According to DFT-PBEsol, $\mathrm{Au_{Si}}$ in pyrochlore-type indium pyrosilicate (1 in 8) has a total magnetization of the cell of 0.999 Bohr magnetons and a largest local magnetic moment (spin contribution) of 0.357 Bohr magnetons. According to TASK, V substituting for Al in Al2O3 (Pbcn) (12.5% V) has a total magnetization of the cell of 1.997 Bohr magnetons and a largest local magnetic moment (spin contribution) of 1.959 Bohr magnetons. According to DFT-PBEsol, $\mathrm{Al_{Co}}$ (site 1 of 2) in Co$_3$B$_2$O$_6$ kotoite (1 in 12) (remark: not the ground state) has a total magnetization of the cell of 32 Bohr magnetons and a largest local magnetic moment (spin contribution) of 2.534 Bohr magnetons. According to DFT-r2SCAN, Hf substituting for Sc in NaScP2S6 (Fdd2) (1 in 4) has a total magnetization of the cell of 1 Bohr magnetons and a largest local magnetic moment (spin contribution) of 0.365 Bohr magnetons. According to DFT-PBEsol, $\mathrm{Mo_{Cu}}$ in 3R-copper(I) gallium oxide (25% Mo) (remark: doubtful: the moment doesn't fit the electron count, so bands are partly filled on this k-mesh) has a total magnetization of the cell of 4.872 Bohr magnetons and a largest local magnetic moment (spin contribution) of 2.249 Bohr magnetons. According to DFT-r2SCAN, $\mathrm{Ga_{Zr}}$ (4-fold site) in tetragonal Zr$_3$GeO$_8$ (I$\bar{4}$2m) (1 in 12) has a total magnetization of the cell of 0.999 Bohr magnetons and a largest local magnetic moment (spin contribution) of 0.093 Bohr magnetons. According to r2SCAN+D3(BJ)-ATM, $\mathrm{Sn_{Sb}}$ (site 2 of 5) in orthorhombic ordered In$_{0.5}$Ga$_{0.5}$As$_{0.375}$Sb$_{0.625}$ (Pmm2) (1 in 10) (remark: doubtful) has a total magnetization of the cell of 0.111 Bohr magnetons and a largest local magnetic moment (spin contribution) of 0.012 Bohr magnetons. According to r2SCAN+rVV10, a neutral O vacancy (site 1 of 3) in Li2MnSiO4 (Pmn21) (32-atom cell) has a total magnetization of the cell of 20 Bohr magnetons and a largest local magnetic moment (spin contribution) of 4.202 Bohr magnetons. According to r2SCAN+rVV10, a neutral K vacancy in K2LiSb (Cmcm) (32-atom cell) (remark: doubtful: the moment doesn't fit the electron count, so bands are partly filled on this k-mesh) has a total magnetization of the cell of 0.755 Bohr magnetons and a largest local magnetic moment (spin contribution) of 0.143 Bohr magnetons. At the DFT-r2SCAN level, monoclinic Rh$_4$BaSO$_7$ (Cm) (close pair) (remark: doubtful) shows a total magnetization of the cell of 0.130 Bohr magnetons and a largest local magnetic moment (spin contribution) of 0.182 Bohr magnetons. At the PBEsol+SOC level, $\mathrm{Mn_{Fe}}$ in trigonal ordered K$_{1.5}$Na$_{0.5}$FeO$_4$ (P$\bar{3}$m1) (1 in 4) shows a total magnetization of the cell of 6.992 Bohr magnetons, a largest local magnetic moment (spin contribution) of 1.251 Bohr magnetons and a maximum on-site orbital magnetic moment (absolute value) of 0.025 Bohr magnetons. At the WC level, neutral $\mathrm{v_{La}}$ (site 2 of 2) in tetragonal La$_2$GeMoO$_8$ (I$\bar{4}$) (24-atom cell) shows a total magnetization of the cell of 3 Bohr magnetons and a largest local magnetic moment (spin contribution) of 0.599 Bohr magnetons. At the DFT-PBEsol level, neutral $\mathrm{Ni_{Ge}}$ in hexagonal Ni$_3$Ge (P6$_3$/mmc) (24-atom cell) (remark: doubtful) shows a total magnetization of the cell of 1.382 Bohr magnetons. At the mBJ level, $\mathrm{Hg_{Al}}$ in tetragonal AlB$_4$N$_5$ (I$\bar{4}$) (1 in 4) shows a total magnetization of the cell of 1 Bohr magnetons and a largest local magnetic moment (spin contribution) of 0.146 Bohr magnetons. At the DFT-r2SCAN level, $\mathrm{Au_{Mg}}$ in geikielite (magnesium metatitanate) (1 in 8) shows a total magnetization of the cell of 1 Bohr magnetons and a largest local magnetic moment (spin contribution) of 0.496 Bohr magnetons. At the r2SCAN+D3(BJ) level, P substituting for Se (site 2 of 3) in In4S3Se3 (Cm) (1 in 9) shows a total magnetization of the cell of 1 Bohr magnetons and a largest local magnetic moment (spin contribution) of 0.523 Bohr magnetons.